crystal	system	method	remark	QCC C_Q for In-115 [MHz]
InGaZnO4 (amorphous, quench rate = 270 K/ps)	In atom (bonded to 6 O; 3.90 Å from the defect) at an O vacancy holding one H (charge -1; as H on metal; the missing O was bonded to 1 In, 1 Ga and 2 Zn; nearest metals Zn at 1.7 Å, Zn at 1.8 Å, Ga at 1.8 Å, In at 2.6 Å and Zn at 3.3 Å)	HSE06 on r²SCAN geometries	such values missed their lab check, which had only other elements; a learned potential made the glass; it may ionize in a larger cell; metals trap two of the electrons, and in HSE06 such forms are almost never as stable as charge +1	-156